According to hybrid DFT (HSE06), the (101) face of Sr₅Ca [#123] (film thickness 13.2 Å) has a computed band gap of 0.00 eV.